DFT results

Crystal, Method, d(Zn-P) to the leaving ligand in the reactant [Å], Summed Wiberg-Mayer bond order to the departing ligand, Relaxed force constant of the bond that breaks [N/m], Bader fragment charge of the leaving ligand before dissociation [e], Electronic dissociation energy to unrelaxed fragments [kJ mol⁻¹]
the gas-phase reaction ZnCl2(PH3) → ZnCl2 + PH3, PBE0-D3(BJ), 2.514, 0.22, 40, 0.17, 79